Relaxed structures from a DFT study of Ni(cyclo[CCHCHCHCH])(CH2CHCH2) adsorbed on Al-terminated Ni2Al3(10-11)

They can include metastable forms and reference structures, such as a clean host or a free molecule. Learned potentials proposed many of the starting structures, and made any amorphous part.

A slab (Al60C8H9Ni31), relaxed in rev-vdW-DF2 with the first 50 atoms held:
108
Lattice="11.7163 0 0 -5.5533 10.3166 0 0 0 27.5" pbc="T T F"
Al 5.361 1.13 6
Al 1.908 3.193 6
Al -1.546 5.256 6
Al 6.716 7.32 6
Al 3.262 9.383 6
Al 2.685 0.572 6.108
Al 8.154 1.882 6.054
Al -0.769 2.635 6.108
Al 4.7 3.946 6.054
Al 7.493 4.698 6.108
Al 1.246 6.009 6.054
Al 4.039 6.762 6.108
Al -2.208 8.072 6.054
Al 0.585 8.825 6.108
Al 6.055 10.136 6.054
Ni 9.837 0.777 7.418
Ni 6.383 2.841 7.418
Ni 2.929 4.904 7.418
Ni -0.524 6.967 7.418
Ni -3.978 9.031 7.418
Ni 7.162 0.221 7.528
Ni 3.708 2.284 7.528
Ni 0.254 4.348 7.528
Ni -3.2 6.411 7.528
Ni 5.063 8.474 7.528
Al 2.598 0.427 8.839
Al -0.856 2.49 8.839
Al 7.407 4.553 8.839
Al 3.953 6.617 8.839
Al 0.499 8.68 8.839
Al 5.391 1.179 8.892
Al 8.184 1.932 8.946
Al 1.937 3.243 8.892
Al 4.73 3.995 8.946
Al -1.517 5.306 8.892
Al 1.276 6.059 8.946
Al 6.746 7.369 8.892
Al -2.178 8.122 8.946
Al 3.292 9.433 8.892
Al 6.085 10.185 8.946
Ni 7.074 0.074 10.257
Ni 3.62 2.138 10.257
Ni 0.166 4.201 10.257
Ni -3.287 6.264 10.257
Ni 4.975 8.328 10.257
Ni 0.945 1.582 10.366
Ni 9.207 3.645 10.366
Ni 5.753 5.708 10.366
Ni 2.299 7.771 10.366
Ni -1.155 9.835 10.366
Al 4.651 3.866 11.64
Al 1.188 5.937 11.635
Al 6.008 10.059 11.645
Al 2.607 0.452 11.708
Al 5.42 1.24 11.734
Al 8.111 1.775 11.698
Al -0.839 2.497 11.705
Al 7.429 4.589 11.708
Al 3.952 6.63 11.691
Al -2.272 7.966 11.676
Al 0.527 8.72 11.739
Al 1.953 3.292 11.768
Al -1.483 5.338 11.756
Al 6.758 7.422 11.752
Al 3.329 9.457 11.812
Ni -1.27 9.658 13.13
Ni 0.876 1.384 13.225
Ni 6.465 2.945 13.226
Ni 9.106 3.473 13.206
Ni 5.635 5.548 13.165
Ni 2.17 7.58 13.217
Ni -3.924 9.106 13.245
Ni 9.898 0.889 13.272
Ni 2.996 4.989 13.253
Ni -0.504 7.053 13.256
Al 5.474 1.079 14.402
Al -0.678 2.742 14.434
Al 4.589 3.671 14.413
Al -1.631 5.302 14.444
Al 1.051 5.678 14.374
Al 4.091 6.891 14.421
Al 6.748 7.295 14.439
Al 5.863 9.841 14.393
Al 2.77 0.545 14.526
Al 1.988 3.13 14.459
Al 7.484 4.752 14.478
Al 3.139 9.446 14.546
Al 8.097 1.801 14.649
Al -2.307 7.964 14.628
Al 0.511 8.808 14.564
Ni 7.052 0.143 15.952
C -0.279 9.928 16.627
C -0.694 8.571 16.707
C 4.048 0.37 16.786
H 9.133 2.052 16.772
H -0.026 7.708 16.785
C -2.139 8.466 16.789
H 4.002 1.451 16.917
C -2.616 9.821 16.892
H 4.072 9.858 16.914
C 8.07 1.803 16.958
H -2.675 7.621 17.229
H -3.634 10.1 17.172
H 7.507 2.675 17.309
C 3.045 9.727 17.276
C 7.876 0.563 17.687
H 2.872 8.778 17.79
H 7.156 0.514 18.506

A slab (Al60C8H9Ni31), relaxed in rev-vdW-DF2 with the first 50 atoms held:
108
Lattice="11.7163 0 0 -5.5533 10.3166 0 0 0 27.5" pbc="T T F"
Al 5.361 1.13 6
Al 1.908 3.193 6
Al -1.546 5.256 6
Al 6.716 7.32 6
Al 3.262 9.383 6
Al 2.685 0.572 6.108
Al 8.154 1.882 6.054
Al -0.769 2.635 6.108
Al 4.7 3.946 6.054
Al 7.493 4.698 6.108
Al 1.246 6.009 6.054
Al 4.039 6.762 6.108
Al -2.208 8.072 6.054
Al 0.585 8.825 6.108
Al 6.055 10.136 6.054
Ni 9.837 0.777 7.418
Ni 6.383 2.841 7.418
Ni 2.929 4.904 7.418
Ni -0.524 6.967 7.418
Ni -3.978 9.031 7.418
Ni 7.162 0.221 7.528
Ni 3.708 2.284 7.528
Ni 0.254 4.348 7.528
Ni -3.2 6.411 7.528
Ni 5.063 8.474 7.528
Al 2.598 0.427 8.839
Al -0.856 2.49 8.839
Al 7.407 4.553 8.839
Al 3.953 6.617 8.839
Al 0.499 8.68 8.839
Al 5.391 1.179 8.892
Al 8.184 1.932 8.946
Al 1.937 3.243 8.892
Al 4.73 3.995 8.946
Al -1.517 5.306 8.892
Al 1.276 6.059 8.946
Al 6.746 7.369 8.892
Al -2.178 8.122 8.946
Al 3.292 9.433 8.892
Al 6.085 10.185 8.946
Ni 7.074 0.074 10.257
Ni 3.62 2.138 10.257
Ni 0.166 4.201 10.257
Ni -3.287 6.264 10.257
Ni 4.975 8.328 10.257
Ni 0.945 1.582 10.366
Ni 9.207 3.645 10.366
Ni 5.753 5.708 10.366
Ni 2.299 7.771 10.366
Ni -1.155 9.835 10.366
Al 8.115 1.801 11.643
Al -2.261 7.999 11.643
Al 2.617 0.462 11.728
Al -0.834 2.524 11.729
Al 1.961 3.284 11.728
Al 4.641 3.835 11.681
Al 7.418 4.552 11.69
Al 1.176 5.905 11.681
Al 3.956 6.622 11.677
Al 0.491 8.69 11.69
Al 5.999 10.043 11.666
Al 5.432 1.216 11.776
Al -1.505 5.359 11.776
Al 6.77 7.398 11.813
Al 3.305 9.468 11.812
Ni 5.672 5.534 13.111
Ni 2.183 7.618 13.111
Ni 0.827 1.385 13.22
Ni 9.107 3.477 13.191
Ni 2.967 4.968 13.185
Ni -1.257 9.667 13.19
Ni 9.878 0.875 13.254
Ni 6.407 2.961 13.324
Ni -0.431 7.045 13.324
Ni -3.912 9.113 13.252
Al 7.965 1.586 14.403
Al 1.911 3.2 14.403
Al 7.585 4.838 14.412
Al 4.041 6.767 14.39
Al -2.382 7.764 14.403
Al 0.661 8.971 14.412
Al 2.676 0.58 14.514
Al 5.233 1.223 14.471
Al -0.758 2.631 14.515
Al -1.403 5.187 14.47
Al 5.895 9.868 14.477
Al 4.578 3.936 14.616
Al 1.295 5.897 14.614
Al 6.667 7.325 14.582
Al 3.285 9.345 14.58
Ni 4.897 8.212 15.98
C 3.825 6.406 16.418
C 4.382 5.111 16.731
C 2.422 6.276 16.732
H 5.459 4.926 16.817
H 1.744 7.134 16.818
C 3.366 4.268 17.289
C 2.166 4.981 17.29
H 6.062 10.257 17.32
H 9.153 0.028 17.43
H 7.315 8.143 17.544
C 5.509 9.335 17.544
C 6.226 8.115 17.626
C 4.09 9.376 17.552
H 3.511 3.254 17.662
H 1.207 4.624 17.662
H 3.525 8.633 18.117
H 5.817 7.275 18.19

A slab (Al60C8H9Ni31), relaxed in rev-vdW-DF2 with the first 50 atoms held:
108
Lattice="11.7163 0 0 -5.5533 10.3166 0 0 0 27.5" pbc="T T F"
Al 5.361 1.13 6
Al 1.908 3.193 6
Al -1.546 5.256 6
Al 6.716 7.32 6
Al 3.262 9.383 6
Al 2.685 0.572 6.108
Al 8.154 1.882 6.054
Al -0.769 2.635 6.108
Al 4.7 3.946 6.054
Al 7.493 4.698 6.108
Al 1.246 6.009 6.054
Al 4.039 6.762 6.108
Al -2.208 8.072 6.054
Al 0.585 8.825 6.108
Al 6.055 10.136 6.054
Ni 9.837 0.777 7.418
Ni 6.383 2.841 7.418
Ni 2.929 4.904 7.418
Ni -0.524 6.967 7.418
Ni -3.978 9.031 7.418
Ni 7.162 0.221 7.528
Ni 3.708 2.284 7.528
Ni 0.254 4.348 7.528
Ni -3.2 6.411 7.528
Ni 5.063 8.474 7.528
Al 2.598 0.427 8.839
Al -0.856 2.49 8.839
Al 7.407 4.553 8.839
Al 3.953 6.617 8.839
Al 0.499 8.68 8.839
Al 5.391 1.179 8.892
Al 8.184 1.932 8.946
Al 1.937 3.243 8.892
Al 4.73 3.995 8.946
Al -1.517 5.306 8.892
Al 1.276 6.059 8.946
Al 6.746 7.369 8.892
Al -2.178 8.122 8.946
Al 3.292 9.433 8.892
Al 6.085 10.185 8.946
Ni 7.074 0.074 10.257
Ni 3.62 2.138 10.257
Ni 0.166 4.201 10.257
Ni -3.287 6.264 10.257
Ni 4.975 8.328 10.257
Ni 0.945 1.582 10.366
Ni 9.207 3.645 10.366
Ni 5.753 5.708 10.366
Ni 2.299 7.771 10.366
Ni -1.155 9.835 10.366
Al 4.656 3.864 11.646
Al 1.188 5.943 11.632
Al 5.42 1.237 11.745
Al 8.102 1.774 11.699
Al -0.835 2.479 11.702
Al 7.415 4.583 11.702
Al -1.479 5.347 11.741
Al 3.953 6.633 11.695
Al -2.277 7.971 11.69
Al 0.532 8.73 11.746
Al 6.019 10.057 11.65
Al 2.621 0.487 11.766
Al 1.948 3.304 11.758
Al 6.76 7.421 11.75
Al 3.338 9.465 11.781
Ni 9.134 3.507 13.122
Ni -1.25 9.671 13.099
Ni 5.63 5.545 13.187
Ni -0.5 7.037 13.225
Ni 2.157 7.597 13.226
Ni -3.925 9.111 13.241
Ni 9.854 0.877 13.301
Ni 0.868 1.372 13.262
Ni 6.481 2.919 13.258
Ni 3.004 5 13.257
Al 5.461 1.051 14.417
Al -0.672 2.76 14.419
Al 2.006 3.12 14.439
Al 4.589 3.649 14.413
Al -1.62 5.294 14.429
Al 1.045 5.663 14.365
Al 4.096 6.926 14.423
Al 6.773 7.3 14.426
Al 5.833 9.817 14.391
Al 7.505 4.763 14.457
Al 3.05 9.472 14.494
Al -2.286 7.957 14.639
Al 0.446 8.717 14.609
Al 2.742 0.473 14.701
Al 8.189 1.949 14.663
Ni 1.16 10.215 16.259
C -1.761 8.703 16.473
C 7.913 1.554 16.557
H 0.122 7.616 16.617
C -2.436 10.081 16.59
C -0.236 8.669 16.694
H 9.531 0.036 17.021
H 5.96 2.58 17.044
H -3.425 9.976 17.071
H 3.699 0.478 17.2
H -2.192 8.003 17.217
C 8.547 0.445 17.253
C 6.681 1.798 17.276
H 0.012 8.937 17.73
C 7.726 0.037 18.329
C 6.576 0.878 18.345
H 5.74 0.799 19.039
H 2.373 9.532 19.014

A slab (Al60C8H9Ni31), relaxed in rev-vdW-DF2 with the first 50 atoms held:
108
Lattice="11.7163 0 0 -5.5533 10.3166 0 0 0 27.5" pbc="T T F"
Al 5.361 1.13 6
Al 1.908 3.193 6
Al -1.546 5.256 6
Al 6.716 7.32 6
Al 3.262 9.383 6
Al 2.685 0.572 6.108
Al 8.154 1.882 6.054
Al -0.769 2.635 6.108
Al 4.7 3.946 6.054
Al 7.493 4.698 6.108
Al 1.246 6.009 6.054
Al 4.039 6.762 6.108
Al -2.208 8.072 6.054
Al 0.585 8.825 6.108
Al 6.055 10.136 6.054
Ni 9.837 0.777 7.418
Ni 6.383 2.841 7.418
Ni 2.929 4.904 7.418
Ni -0.524 6.967 7.418
Ni -3.978 9.031 7.418
Ni 7.162 0.221 7.528
Ni 3.708 2.284 7.528
Ni 0.254 4.348 7.528
Ni -3.2 6.411 7.528
Ni 5.063 8.474 7.528
Al 2.598 0.427 8.839
Al -0.856 2.49 8.839
Al 7.407 4.553 8.839
Al 3.953 6.617 8.839
Al 0.499 8.68 8.839
Al 5.391 1.179 8.892
Al 8.184 1.932 8.946
Al 1.937 3.243 8.892
Al 4.73 3.995 8.946
Al -1.517 5.306 8.892
Al 1.276 6.059 8.946
Al 6.746 7.369 8.892
Al -2.178 8.122 8.946
Al 3.292 9.433 8.892
Al 6.085 10.185 8.946
Ni 7.074 0.074 10.257
Ni 3.62 2.138 10.257
Ni 0.166 4.201 10.257
Ni -3.287 6.264 10.257
Ni 4.975 8.328 10.257
Ni 0.945 1.582 10.366
Ni 9.207 3.645 10.366
Ni 5.753 5.708 10.366
Ni 2.299 7.771 10.366
Ni -1.155 9.835 10.366
Al 4.662 3.863 11.643
Al 6 10.062 11.643
Al 2.59 0.436 11.69
Al 8.098 1.789 11.668
Al -0.837 2.524 11.726
Al 7.427 4.585 11.727
Al -1.493 5.347 11.727
Al 1.188 5.897 11.682
Al 3.964 6.614 11.69
Al -2.278 7.968 11.681
Al 0.501 8.684 11.674
Al 5.405 1.213 11.818
Al 1.979 3.279 11.775
Al 6.758 7.423 11.775
Al 3.314 9.461 11.817
Ni 2.218 7.598 13.111
Ni -1.271 9.682 13.112
Ni 9.903 0.86 13.249
Ni 0.844 1.414 13.19
Ni 9.09 3.448 13.223
Ni 5.654 5.541 13.191
Ni -0.486 7.03 13.179
Ni 6.425 2.937 13.252
Ni 2.953 5.027 13.324
Ni -3.884 9.109 13.324
Al 2.762 0.719 14.412
Al 4.513 3.655 14.403
Al -1.54 5.263 14.404
Al 4.131 6.902 14.412
Al 0.594 8.841 14.378
Al 5.884 9.833 14.403
Al 7.997 1.617 14.485
Al -0.776 2.643 14.512
Al 1.779 3.289 14.469
Al 7.504 4.695 14.513
Al 6.86 7.253 14.469
Al 5.385 1.101 14.596
Al 1.125 6.004 14.622
Al -2.157 7.958 14.615
Al 3.22 9.392 14.593
Ni 1.44 10.271 15.976
C 0.352 8.415 16.377
C 0.916 7.133 16.72
C -1.043 8.304 16.724
H 1.995 6.957 16.811
H -1.712 9.169 16.806
H 6.674 2.322 17.171
H 9.054 1.039 17.261
C -0.093 6.31 17.326
C -1.289 7.025 17.327
C 6.26 1.339 17.415
C 8.448 0.165 17.518
H 5.216 1.357 17.738
H 0.055 5.306 17.721
H -2.244 6.68 17.722
C 7.105 0.322 17.938
H 3.463 9.627 17.892
H 1.097 9.841 18.531

A slab (Al60C8H9Ni31), relaxed in rev-vdW-DF2 with the first 50 atoms held:
108
Lattice="11.7163 0 0 -5.5533 10.3166 0 0 0 27.5" pbc="T T F"
Al 5.361 1.13 6
Al 1.908 3.193 6
Al -1.546 5.256 6
Al 6.716 7.32 6
Al 3.262 9.383 6
Al 2.685 0.572 6.108
Al 8.154 1.882 6.054
Al -0.769 2.635 6.108
Al 4.7 3.946 6.054
Al 7.493 4.698 6.108
Al 1.246 6.009 6.054
Al 4.039 6.762 6.108
Al -2.208 8.072 6.054
Al 0.585 8.825 6.108
Al 6.055 10.136 6.054
Ni 9.837 0.777 7.418
Ni 6.383 2.841 7.418
Ni 2.929 4.904 7.418
Ni -0.524 6.967 7.418
Ni -3.978 9.031 7.418
Ni 7.162 0.221 7.528
Ni 3.708 2.284 7.528
Ni 0.254 4.348 7.528
Ni -3.2 6.411 7.528
Ni 5.063 8.474 7.528
Al 2.598 0.427 8.839
Al -0.856 2.49 8.839
Al 7.407 4.553 8.839
Al 3.953 6.617 8.839
Al 0.499 8.68 8.839
Al 5.391 1.179 8.892
Al 8.184 1.932 8.946
Al 1.937 3.243 8.892
Al 4.73 3.995 8.946
Al -1.517 5.306 8.892
Al 1.276 6.059 8.946
Al 6.746 7.369 8.892
Al -2.178 8.122 8.946
Al 3.292 9.433 8.892
Al 6.085 10.185 8.946
Ni 7.074 0.074 10.257
Ni 3.62 2.138 10.257
Ni 0.166 4.201 10.257
Ni -3.287 6.264 10.257
Ni 4.975 8.328 10.257
Ni 0.945 1.582 10.366
Ni 9.207 3.645 10.366
Ni 5.753 5.708 10.366
Ni 2.299 7.771 10.366
Ni -1.155 9.835 10.366
Al 4.654 3.868 11.649
Al 1.187 5.94 11.638
Al 6.012 10.061 11.644
Al 2.609 0.454 11.71
Al 5.415 1.248 11.734
Al 8.104 1.766 11.719
Al -0.84 2.49 11.687
Al 7.418 4.582 11.708
Al -1.485 5.341 11.747
Al 3.949 6.631 11.698
Al -2.273 7.971 11.67
Al 0.529 8.724 11.744
Al 1.95 3.295 11.777
Al 6.758 7.42 11.751
Al 3.343 9.46 11.788
Ni -1.262 9.656 13.13
Ni 0.882 1.379 13.239
Ni 9.113 3.486 13.153
Ni 5.624 5.546 13.19
Ni -0.514 7.044 13.242
Ni 2.156 7.591 13.236
Ni -3.931 9.117 13.24
Ni 9.892 0.903 13.259
Ni 6.503 2.924 13.279
Ni 3.001 4.995 13.267
Al 5.607 1.014 14.384
Al -0.676 2.754 14.4
Al 4.587 3.625 14.405
Al -1.625 5.294 14.43
Al 1.045 5.674 14.377
Al 4.085 6.938 14.425
Al 6.731 7.309 14.434
Al 5.827 9.832 14.384
Al 2.811 0.557 14.527
Al 1.991 3.128 14.471
Al 7.505 4.776 14.464
Al 3.065 9.529 14.47
Al -2.335 7.946 14.607
Al 0.458 8.748 14.6
Al 8.222 1.897 14.825
Ni 1.44 10.302 16.09
C -0.352 9.798 16.643
C -0.844 8.469 16.727
C 4.022 0.316 16.764
C 8.627 2.158 16.82
H -0.232 7.568 16.822
C -2.294 8.453 16.777
H 4.038 1.398 16.894
C -2.694 9.833 16.857
H 9.589 2.658 17.027
H 9.524 0.151 17.054
H -3.695 10.174 17.125
C 8.608 0.725 17.24
H -2.891 7.64 17.195
H 7.824 2.736 17.307
C 7.618 0.145 18.036
H 2.196 9.449 18.425
H 6.884 0.764 18.558
